Simulation summary

Formula, Symmetry, System, Method, Remark, Result, measured
antiperovskite Mn₃GaC, -, -, PBEsol, -, calculated E_gap 0.0 eV, -
rhombohedral In₂AlGaO₆ (indium aluminum gallium oxide), "R3, no. 146", 1 + 1 superlattice, PBE, -, ΔH_f -1.9 eV per atom, -
rhombohedral AlGaCO, "R3m, no. 160", 1 + 1 superlattice, PBEsol, -, V/N 12 Å³ per atom, -
BaSrF4, P4/nmm, 2 + 2 superlattice, PET-MAD-S 1.6+D3(BJ) (machine-learned potential), -, ΔH_f -4.3 eV per atom, -
PbI2, -, sheet, revPBE+D3, -, IP 6.3 eV, -
CdCl₂ (cadmium chloride), -, "ultrathin sheet, two layers, parallel, Cl over a deeper Cl", r²SCAN+rVV10, -, calculated E_gap 4.4 eV, -
Ge2SbBiSe5, -, sheet, rev-vdW-DF2, doubtful, EA 4.9 eV, -
Sr2CuO2Te, P4/mmm, -, PBE, -, V/N 20 Å³ per atom, -
hexagonal CsTaS₃ (cesium tantalum sulfide), "P6₃mc, no. 186", -, PBE, -, calculated E_gap 0.5 eV, -
MoSSe, -, sheet, PBE+D3(BJ), -, a-axis length 3.216 Å; mean nearest-neighbour distance 2.447 Å; vertical height h between the lowest and highest atoms 3.245 Å, -
hexagonal Co-Pd compound CoPd, "P6̄m2, no. 187", -, PBEsol, -, DOS near E_F (about ±0.4 eV) 1.146 states/eV per atom; spin polarization near E_F -72.48 %; maximum atom-resolved spin moment 1.998 μB, "CoPd (phase not stated): ordered moment 2 μB (for Co, neutron diffraction)"
Cd2SSe, P3m1, -, PBEsol, -, V/N 26 Å³ per atom, -